Computed values

Q: What does rev-vdW-DF2 give for the reaction 1/2 [RuF5]2(g) + 5/2 CH3CH2OH(g) → Ru(s) + 5/2 CH3CHO(g) + 5 HF(g) (remark: this method missed its lab check, putting depositions too far uphill)?
A: The electronic energy change of the reaction, ΔE is -1.27 eV, the ΔG$_{rxn}$ (200 °C, each gas at 1 bar) is -4.77 eV, the ΔG$_{rxn}$ (300 °C, each gas at 1 bar) is -5.42 eV and the ΔG$_{rxn}$ (400 °C, each gas at 1 bar) is -6.07 eV.

Task: estimate the rev-vdW-DF2 result for the formation of iPr-amd* and SiCl$_{3}$* from SiCl$_{3}$N(C(CH$_{3}$)(NCH(CH$_{3}$)$_{2}$))(CH(CH$_{3}$)$_{2}$)* on the NiSi$_{2}$(111) surface terminated by Si atoms (iPr-amd: N,N'-diisopropylacetamidinate) (remark: the saddle is mainly another motion than the bond's breaking).
Answer: N–Si distance in the transition state, breaking bond 1.85 angstrom, magnitude of the TS imaginary frequency with the slab atoms held fixed 106 1/cm, q$_{Bader}$(ads) at the TS -0.30 e and ZPVE correction to the forward barrier height 0.01 eV

Task: estimate the r²SCAN+rVV10 result for polar orthorhombic (Pca21) Hf0.5Zr0.5O2 with Al on 6.25% of the cation sites and compensating vacancies on 1.56% of the O sites ((111) film at +1% biaxial strain, one quasi-random Hf15Zr15Al2O63 cell, uniform polarization reversal with oxygen crossing the cation planes, through Pbcm) (remark: not checked against measurements).
Answer: polarization switching barrier 153.9 meV per formula unit, energy offset of the reversed-polarization state from the starting state, without dopant migration 14.4 meV per formula unit, P$_{s}$ = ΔP/2 along the c axis 74.5 μC/cm² and out-of-plane spontaneous polarization 42.9 μC/cm²

Q: What does r²SCAN+rVV10 give for the reaction O-AlMe(OiPr)* + O → O-AlMe(OCMe2)* + OH (hydrogen abstraction by a radical; following O-H* + AlMe2(OiPr) → O-AlMe(OiPr)* + CH4; the grafted Al is bonded to one O and one OH of the surface) on α-cristobalite SiO2(101) with 4.9 single silanols per nm² (1.63 nm² cell)?
A: The ZPE correction to the reaction energy, separated reactants → separated products is -0.15 eV.

Q: What does HISS + transition-state theory with a kT/h prefactor give for missing O atom near the interface of amorphous HfO$_{2}$ with amorphous In$_{3}$GaZn$_{2}$O$_{8}$ (6.4 Å into the amorphous In3GaZn2O8 from interface 1, total charge +2, reaction: H in the O vacancy + H on a nearby anion → the vacancy + H2) (remark: one path at one site in one model; not checked against measurements)?
A: The log10 k_−1 (k_−1 in s⁻¹, reverse step, ZPE-corrected) at 125 °C is 2.3 and the log10 k_−1 (k_−1 in s⁻¹, reverse step, ZPE-corrected) at 400 °C is 6.9.

Q: What does ωB97M-V//r²SCAN+rVV10 give for adsorbed TiCl$_{4}$ on clean GaN(10$\bar{1}$0) (molecular adsorption, coverage 1.01 nm⁻²) (remark: not checked against measurements; partly dissociated, with a bond stretched by over 18%)?
A: The E$_{ad}$ (negative values indicate attraction to the surface) is -3.59 eV.

Task: estimate the ωB97M-V//PBE0-D3(BJ) result for the gas-phase reaction Hf(N(CH3)2)3Cp → HfH(N(CH3)2)2Cp + CH3NCH2 (remark: not checked against measurements).
Answer: reaction enthalpy Δ$_{r}$H at T = 298 K 178.1 kJ/mol

Task: estimate the PBEsol on rescaled r²SCAN geometries result for a free-standing (001) nanofilm (thickness 0.78 nm) of tungsten disilicide (space group I4/mmm) (6 atomic layers thick, terminated on each side by Si 1.29 Å above the next W plane before relaxation, current in the [110] direction at 300 K) (remark: not checked against measurements).
Answer: ballistic conductance per unit width G/W 6.67 G₀/nm, ballistic conductance normalised to cross-sectional area 0.663 ×10¹⁵ S/m², conductance per unit cross section relative to bulk in the ballistic limit 4.82 and CRTA conductivity divided by the bulk value at identical τ 3.01

Q: What does PBEsol on r²SCAN geometries give for one impact of a neutral 15 eV Ar atom on Si(100)-(2×1):Cl with one Cl per dimer Si atom (incident along the normal, aimed at a point 0.1 Å from the highest atom, which is Cl, on a line that passes 0.10 Å from Cl 1.9 Å above the top and 0.67 Å from Si at the top, slab at 0 K, at the moment of the greatest force on the projectile) (remark: not checked against measurements; one trajectory, not a mean)?
A: The E$_{pot}$ relative to the resting slab plus the isolated projectile is 7.83 eV.

Q: What does harmonic transition-state theory on RPBE//rev-vdW-DF2 give for BH$_{2}$Cl* dissociation to BHCl* + H* at the (111) surface of rhodium (remark: no saddle was found on the path; further bonds break past the saddle)?
A: The log10 of the forward rate coefficient in s⁻¹ at 200 °C is 10.4, the log10 of the forward rate coefficient in s⁻¹ at 300 °C is 11.0, the log10 of the forward rate coefficient in s⁻¹ at 400 °C is 11.4 and the log10 γ at 300 °C, γ = reaction probability per gas-surface collision is 0.0.

Q: What does r²SCAN+rVV10 give for S substituting for Si at the coincidence interface of Si-terminated CoSi2(111) with two sheets of graphene (substituting on the most compressed Si site, one solute atom per 1.10 nm², matched at 3:7 surface cells, rotated by 10.9°, graphene strained by 0.1% and 0.1%) (remark: not checked against measurements; an idealized interface, with no sites tried inside the graphene)?
A: The E$_{seg}$ relative to a substitutional site in bulk CoSi$_{2}$ (negative if bound) is -0.16 eV.

Q: What does optB88-vdW//r²SCAN+rVV10 give for the reaction [C5H14NSi]* + HfCl4 → Cl* + [C5H14NSi]HfCl3* at a full inhibitor layer of (dimethylamino)trimethylsilane (bound by SiMe3(NMe2) → SiC5H14N* + ½ H2; 0.9 per nm²) on adsorbate-free (010) face of NiSi (Miller indices referred to the Pnma cell with b shortest) (slab cell with a surface area of 1.13 nm²) (remark: not checked against measurements; the slab has a lower form)?
A: The transition-state energy referenced to the reactants at infinite separation is 0.72 eV, the ΔE‡ (from the adsorbed state) is 2.21 eV and the energy change of reaction from isolated reactants to adsorbed products is 0.17 eV.

Q: What does ωB97M-V//PBE0-D3(BJ) give for the gas-phase reaction TiCl3(OtBu) → TiCl2(OtBu) + Cl?
A: The BDE_298 is 373.0 kJ/mol, the ΔG$_{rxn}$ at 298 K and 1 bar is 329 kJ/mol, the ΔG$_{rxn}$ at 500 K and 1 bar is 298 kJ/mol and the ΔG$_{rxn}$ at 700 K and 1 bar is 268 kJ/mol.

Q: What does HSE06 on r²SCAN geometries give for a Ga atom (bonded to 4 O; 3.51 Å from the defect) at interstitial H (charge -1; as H on metal; nearest metals Ga at 1.6 Å, Zn at 1.8 Å, Ga at 2.9 Å, Ga at 3.2 Å and Zn at 3.2 Å) in amorphous gallium zinc oxide with an atomic Ga:Zn ratio of 2:1 (remark: such values missed their lab check; a learned potential made the glass; usually not the lowest form at this charge; includes a lasting rearrangement of the glass)?
A: The ⁷¹Ga quadrupole coupling C_Q (eQV_zz/h) is 12.2 MHz.

Task: estimate the r²SCAN+rVV10 result for the reaction O-[C6H11]* + HfCl4 → O-HfCl3* + [C6H11]Cl at a full inhibitor layer of 3-hexyne (bound by hexyne + H* → C6H11*; 2.8 per nm²), less one molecule per cell, on Cu$_{2}$O(100) with bridging OH at an areal density of 5.6/nm², standing in for copper's native oxide (slab cell with a surface area of 1.43 nm²) (remark: a surface atom is drawn up, over an unknown barrier; an unconfirmed saddle; other bonds change too).
Answer: TS bond length of the reacting C–Cl pair 1.72 angstrom, TS bond length of the reacting Hf–O pair 1.84 angstrom, TS bond length of the reacting C–O pair 2.25 angstrom and TS bond length of the reacting Hf–Cl pair 3.71 angstrom

Q: What does r²SCAN give for a suspended 0.65 nm diameter [100]-oriented nanowire of niobium metal (space group Im$\bar{3}$m) (6 atoms in one repeat length) (remark: magnetic here, unlike the bulk, perhaps spuriously; functionals differ widely on its moments; its moments gain little, and may vanish with more k-points)?
A: The largest local magnetic moment on any atom is 0.11 μB, the lowest site magnetic moment (largest moment taken as positive) is -0.11 μB and the sum of local magnetic moments per 6-atom cell is 0.00 μB.

Q: What does r²SCAN+rVV10 give for the reaction Si-N + H2 → Si-H + H-N of one molecule with one Si-N bond in a-SiN:H with 20 at.% H (Si$_{44}$N$_{62}$H$_{26}$ model) (for one 1.75 Å Si–N bond chosen for its low-energy transition state, attacked Si coordinated by 4 N, leaving N by 3 Si, Si–N–Si angles 116° and 133° to that bond) (remark: the glass is a bond-switching model; other bonds change too; the attacked bond doesn't fully break)?
A: The zero-point correction to E$_{TS}$, with the free gas and the empty glass as reference is 0.13 eV.

Task: estimate the r²SCAN result for Al-site Sn at the [1$\bar{1}$0] symmetric tilt Σ3 (112) grain boundary in CsCl-type NiAl (replacing the most tightly squeezed aluminum atom, one solute atom for every 0.80 nm²) (remark: not checked against measurements).
Answer: E$_{seg}$ relative to a substitutional site in bulk NiAl (negative if bound) 0.00 eV

Task: estimate the B2GP-PLYP-D3(BJ)//ωB97X-D3(BJ) result for the gas-phase ion-pair formation e⁻ + Ga(allyl)Me → GaMe⁺ + allyl⁻ + e⁻ (remark: not checked against measurements).
Answer: thermodynamic threshold energy at 0 K 8.13 eV

Task: estimate the r²SCAN result for an O atom (bonded to 3 In and 1 Zn; 2.61 Å from the defect) at an O vacancy (charge 0; the missing O was bonded to 3 In and 1 Ga; nearest metals Ga at 1.4 Å, In at 1.9 Å, In at 2.2 Å, In at 2.6 Å and Ga at 3.4 Å) in non-crystalline InGaZnO$_{4}$ (remark: not checked against measurements; a learned potential made the glass; with the core hole its sign may differ).
Answer: initial-state oxygen 1s core-electron binding energy minus its mean value in the film without defects 0.31 eV and initial-state O 1s core-level binding energy shift relative to the same atom in the defect-free structure 0.19 eV

Q: What does PBEsol ΔSCF on r²SCAN geometries give for N on O's site next to interstitial Li in wurtzite ZnO (space group P63mc) (charge 0, atom: N with 1 Li at 1.93 Å and 4 Zn at 1.94 to 1.96 Å, part of the defect) (remark: such values missed their lab check)?
A: The N 1s core-level binding energy shift relative to substitutional N on the O site in charge state -1 is 0.72 eV.

Q: What does r²SCAN give for the point defect Pd$_\text{Al}$ in aluminum (space group Fm$\bar{3}$m)?
A: The relaxation volume in a 216-site supercell is -3.8 Å^3 and the minimum interatomic distance between the defect atom and Al is 2.80 angstrom.

Q: What does r²SCAN+rVV10//rev-vdW-DF2 give for NbH2 adsorbed on Si-terminated NbSi2(10-12) (remark: the same calculation in rev-vdW-DF2 missed its lab check; the surface itself rearranges)?
A: The formation energy with respect to solid Nb and gas-phase H$_{2}$ is -0.74 eV.

Q: What does ωB97M-V//PBE0-D3(BJ) give for the gas-phase reaction LaMe3 + H2O → LaMe2(OH) + CH4 (remark: not checked against measurements)?
A: The reaction enthalpy ΔH$_{r}$ at T = 298 K is -201.5 kJ/mol, the ΔG$_{rxn}$ at 298 K and 1 bar is -200 kJ/mol, the ΔG$_{rxn}$ at 500 K and 1 bar is -199 kJ/mol and the ΔG$_{rxn}$ at 700 K and 1 bar is -198 kJ/mol.

Q: What does LAK + Boltzmann transport with a constant mean free path give for La$_{4}$MgIr (space group F$\bar{4}$3m) (r²SCAN geometry) (remark: not checked against measurements)?
A: The three-axis-averaged transverse orbital Δρ/ρ(0) at Bℓ = 100 T nm (ℓ the mean free path) is 3.5 %, the three-axis-averaged transverse orbital Δρ/ρ(0) at Bℓ = 1000 T nm (ℓ the mean free path) is 94 %, the longitudinal orbital MR ratio [ρ(B) − ρ(0)]/ρ(0) at Bℓ = 100 T nm, three-axis mean is 1.4 % and the longitudinal orbital MR ratio [ρ(B) − ρ(0)]/ρ(0) at Bℓ = 1000 T nm, three-axis mean is 17 %.

Task: estimate the B3LYP-D4/C-PCM result for the aqueous cleavage of the Ge-H bond of GeH3-H by OH⁻ (3 further explicit waters, etchant at 1 mol/L, associative path) (remark: this method missed its lab check; rough, as its top isn't a saddle; ωB97M-V's barriers for Ge and SiGe are far above those from measured etch rates).
Answer: rise in G at 25 °C evaluated between the same two points as the ωB97M-V barrier 137.3 kJ/mol

Q: What does B3LYP-D4/C-PCM with no outer waters give for [WO(OH)(H₂O)₄]²⁺ dissolved in water (distorted octahedral geometry, doublet spin state)?
A: The bond distance between tungsten and the oxo oxygen is 1.702 angstrom, the W–O(hydroxide) bond distance is 1.911 angstrom, the shortest W–O(water) distance is 2.075 angstrom and the longest W–O(H2O) bond is 2.259 angstrom.

Task: estimate the HSE06 ΔSCF on r²SCAN+rVV10 geometries result for a surface Al atom (bonded to 3 N, and to Cl of the adsorbate; 1.8 Å below the adsorbate-free surface's top heavy atom) beside reacted AlCl3 (split into AlCl2 (on Al and F) and Cl (on Al)) on AlN(0001) surface with three F atoms per four surface Al atoms (adsorption density 1.00 nm⁻²) (remark: its lab check passed, but had no case like this; the slab has an unscreened polarization field; the slab's own field lowers the top's lines by roughly 0.55 eV against the substrate's; other products may be lower).
Answer: Al 2p3/2 BE shift from the substrate signal 0.35 eV

Q: What does ωB97X-D3(BJ) give for the transition state of the gas-phase reaction MoH2Cp2 + SiH3OSiOSiH3 → MoH(SiH(OSiH3)2)Cp2 (singlet path; second reactant: a molecular model of a twofold Si, which is a silylene; surface modeled: silica)?
A: The imaginary-mode wavenumber (magnitude) is 218 1/cm, the length of the additional C-Si bond between the two reactants is 2.62 angstrom, the Mayer bond order (MBO) of the additional C–Si bond linking the reactants is 0.17 and the sum of Hirshfeld charges on the atoms of the first reactant is 0.03 e.

Task: estimate the HSE06//r²SCAN+rVV10 result for F-containing amorphous HfO$_{2}$ (restructured, HF uptake of 0.8 molecules nm⁻²) (A = 1.20 nm² per surface cell) (remark: one patch of a glass that a learned potential made).
Answer: vacuum level offset between the modified and unmodified surfaces (modified minus unmodified), referenced to the bulk-like region of the slab -0.26 eV

Q: What does ωB97X-D3(BJ) give for the gas-phase oxidative addition Ru(cod)(CO)2 + NH3 → RuH(NH2)(cod)(CO)2 (cod: 1,5-cyclooctadiene)?
A: The r(N···H) in the product (cleaved bond) is 2.50 angstrom, the N-H Mayer BO (cleaved bond, product) is 0.00, the length of the newly formed Ru–N bond in the product is 2.09 angstrom, the Mayer's bond order for the new ruthenium-nitrogen bond in the reaction product is 0.91, the length of the newly formed Ru–H bond in the product is 1.62 angstrom and the Mayer's bond order for the new ruthenium-hydrogen bond in the reaction product is 0.78.

Task: estimate the scalar-relativistic LDA result for an isolated C⁰–S⁰ atom pair (lowest state found, impact parameter b = 0, vs. E$_{cm}$) (remark: not checked against measurements; the basis may hold a barely bound electron too tightly).
Answer: minimum interatomic separation R$_{min}$ in a collision at 3000 eV 0.1726 angstrom